LiPt3CdZn3 in P-4m2, tetragonal, point defect Na_{Li}, site fraction 1/4 by PET-OMat-S (machine-learned potential) -> ΔE_sub 1.3 eV
BaSi2 (barium silicide) in Pnma, orthorhombic, point defect Ga_{Si} (site 3 of 3), site fraction 1/16 by DFT-PBEsol -> ΔE_sub 0.5 eV
Ge2Si3C3Sn2 in P3m1, trigonal, point defect P_{C} (site 1 of 3), site fraction 1/9 by DFT (LDA) -> ΔE_sub -0.2 eV
ZrTa2C3 in P-3m1, trigonal, Zr-site vanadium, site fraction 1/4 by optB86b-vdW (remark: doubtful: it includes the strain energy of another functional's geometry) -> ΔE_sub 1.8 eV
Hf3Zr4N7 in P-1, triclinic, point defect C_{N} (next to 6 Zr), site fraction 1/14 by SevenNet-l3i5 (machine-learned potential) -> ΔE_sub 1.2 eV
Ni2Al5 in P63/mmc, Pt substituting for Ni (9-fold site), 1 in 8 by optB88-vdW (remark: doubtful: it includes the strain energy of another functional's geometry) -> ΔE_sub -0.7 eV
trigonal tellurium in P3221, trigonal, point defect Sb_{Te}, site fraction 1/27 by PBE+D3 (remark: doubtful) -> ΔE_sub -0.1 eV
MgZn5O6 in P3m1, trigonal, point defect Al_{Zn} (site 2 of 5), site fraction 1/15 by DFT (LDA) (remark: doubtful: it includes the strain energy of another functional's geometry) -> ΔE_sub -2.7 eV
TiZrCN in R3m, rhombohedral, point defect B_{C} (next to 3 Ti and 3 Zr), site fraction 1/8 by DFT-r2SCAN -> ΔE_sub 1.1 eV
NiMg in Pm-3m, cubic, point defect Au_{Ni}, site fraction 1/16 by RPBE (remark: doubtful: it includes the strain energy of another functional's geometry) -> ΔE_sub -0.8 eV
zinc-blende gallium(III) arsenide in F-43m, cubic, point defect Sn_{As}, site fraction 1/16 by DFT (LDA) (remark: doubtful: it includes the strain energy of another functional's geometry) -> ΔE_sub 1.4 eV
3C-SiC in F-43m, In substituting for Si, 1 in 27 by PBE+D3 (remark: doubtful: it includes the strain energy of another functional's geometry) -> ΔE_sub 4.4 eV
SnSi3 in R3m, Ge substituting for Si (next to 3 Si and 1 Sn), 1 in 21 by DFT-PBEsol -> ΔE_sub -0.1 eV
Sc3InGa2N6 in Cm, O substituting for N (next to 1 Ga and 5 Sc), 1 in 12 by DFT (LDA) (remark: doubtful: it includes the strain energy of another functional's geometry) -> ΔE_sub -2.5 eV
layered lithium niobite, point defect F_{O}, site fraction 1/16 by WC (remark: doubtful: it includes the strain energy of another functional's geometry) -> ΔE_sub 2.1 eV
HfTi3O8 in Immm, Bi substituting for Ti (site 2 of 2), 1 in 9 by PW91 (remark: doubtful: it includes the strain energy of another functional's geometry) -> ΔE_sub 7.8 eV
NiO (nickel monoxide) in R-3m, rhombohedral, point defect Fe_{Ni}, site fraction 1/14 by DFT-PBEsol (remark: doubtful: it includes the strain energy of another functional's geometry) -> ΔE_sub -0.3 eV
Nb2AlC MAX phase, point defect Zn_{Al}, site fraction 1/8 by PET-OMat-S (machine-learned potential) -> ΔE_sub 0.7 eV
HfCo2 in Fd-3m, cubic, point defect Fe_{Co}, site fraction 1/16 by DFT-PBEsol -> ΔE_sub 0.1 eV
zinc-blende gallium(III) antimonide, point defect Se_{Sb}, site fraction 1/16 by PBE+D3(BJ) (remark: doubtful: it includes the strain energy of another functional's geometry) -> ΔE_sub 0.0 eV
ordered Cd0.5Hg0.5S0.75Se0.25 in R3m, rhombohedral, point defect Sb_{Hg} (next to 3 S and 1 Se), site fraction 1/8 by PET-MAD-S 1.6 (machine-learned potential) -> ΔE_sub 1.1 eV
ordered W0.5Mo0.5SSe in P3m1, trigonal, point defect Br_{S} (next to 3 Mo), site fraction 1/8 by DFT-PBE (remark: doubtful: it includes the strain energy of another functional's geometry) -> ΔE_sub 1.4 eV
Sn4Ge2Se3Te3 in Pm, monoclinic, point defect Bi_{Te} (site 1 of 3), site fraction 1/6 by DFT-r2SCAN -> ΔE_sub 0.9 eV
MnFeAuAl in F-43m, cubic, point defect Cu_{Au}, site fraction 1/8 by PET-OMat-S (machine-learned potential) -> ΔE_sub 0.2 eV
rock-salt sodium bromide, point defect S_{Br}, site fraction 1/16 by PET-OMat-S (machine-learned potential) -> ΔE_sub 2.6 eV
SnSi5Ge6 in Pm, monoclinic, point defect Al_{Si} (site 4 of 5), site fraction 1/10 by DFT-PBEsol (remark: doubtful: it includes the strain energy of another functional's geometry) -> ΔE_sub 0.3 eV
Al3P2As in Imm2, orthorhombic, point defect Zn_{Al} (next to 2 As and 2 P), site fraction 1/15 by PET-OMat-S (machine-learned potential) -> ΔE_sub 1.1 eV
Ga5Al2As7 in Cm, Zn substituting for Ga (site 2 of 5), 1 in 15 by PBE+D3(BJ) (remark: doubtful: it includes the strain energy of another functional's geometry) -> ΔE_sub 0.8 eV
BeLa3PS4 in P-43m, cubic, point defect Al_{Be}, site fraction 1/4 by DFT-PBEsol -> ΔE_sub 0.8 eV
Sn3SiGe4 in P-43m, B substituting for Sn, 1 in 12 by DFT-r2SCAN -> ΔE_sub 1.1 eV
Mg3GaAlO6 in R3m, rhombohedral, point defect N_{O} (site 4 of 6), site fraction 1/24 by DFT-r2SCAN (remark: doubtful: it includes the strain energy of another functional's geometry) -> ΔE_sub 4.4 eV
AuSbTe2 in R3m, rhombohedral, point defect Pb_{Au}, site fraction 1/7 by PBE+D3(BJ) (remark: doubtful) -> ΔE_sub 0.1 eV